Calculated properties

Li2SiAs2 (Ibam) | DFT (r2SCAN) | shortest Si–As distance: 2.37 Å | shortest Li–As distance: 2.58 Å
AgMgRhF6 (P-31c) | DFT (r2SCAN) | shortest Rh–F distance: 1.99 Å | shortest Mg–F distance: 2.00 Å | shortest Ag–F distance: 2.44 Å
Y2RhPt3Si4 (P-4m2, no. 115) | DFT (r2SCAN) | shortest Pt–Si distance: 2.40 Å | shortest Rh–Si distance: 2.45 Å | shortest Y–Si distance: 3.13 Å
Tl3NpSe4 (C2/c, no. 15) | r2SCAN+rVV10 | shortest Tl–Se distance: 2.71 Å | shortest Np–Se distance: 2.82 Å
NpNiAsN (P4/nmm, no. 129) | DFT (r2SCAN) | shortest Np–N distance: 2.25 Å | shortest Ni–As distance: 2.32 Å
ZrAl (P4/mmm) | DFT (r2SCAN) | shortest Zr–Al distance: 2.99 Å
FeRh3Ir12 (P4/mmm, no. 123) | DFT (r2SCAN) | shortest Fe–Ir distance: 2.69 Å | Ir–Ir nearest-neighbor distance: 2.69 Å | shortest Rh–Ir distance: 2.70 Å
KSrPSe4 (P21/m, no. 11) | r2SCAN+rVV10 | shortest P–Se distance: 2.20 Å | shortest Sr–Se distance: 3.10 Å | shortest K–Se distance: 3.35 Å
LiTlPbF4 (P21/m, no. 11) | DFT (r2SCAN) | shortest Li–F distance: 1.82 Å | shortest Pb–F distance: 2.39 Å | shortest Tl–F distance: 2.61 Å
Cs2Cr2O7 (C2/c, no. 15) | DFT (r2SCAN) | shortest Cr–O distance: 1.61 Å | shortest Cs–O distance: 3.04 Å
Tl3Co2PaO6 (C2/m, no. 12) | r2SCAN+U | shortest Co–O distance: 2.18 Å | shortest Pa–O distance: 2.19 Å | shortest Tl–O distance: 2.82 Å
Sr3GeCl2 (Immm, no. 71) | r2SCAN+rVV10 | shortest Sr–Ge distance: 3.04 Å | shortest Sr–Cl distance: 3.08 Å